formula  case  functional  remark  core-level Zr 3d5/2 binding energy (from the vacuum level of the adsorbate-free surface, calibrated to one measured line) [eV]
hydroxylated m-ZrO2(-111) slab with 4.5 bridge-bonded OH per nm² of surface  surface Zr atom (bonded to 6 O, and to I of the adsorbate; 1.5 Å below the adsorbate-free surface's top heavy atom; one of 2 alike) beside intact adsorbed HfI4, at a coverage of 0.75/nm²  HSE06 ΔSCF on r2SCAN+rVV10 geometries  its lab check passed, but had no case like this; its calibration, in a metal, may not carry over; a bond of the surface opens; less sure for a transition metal in a compound  186.21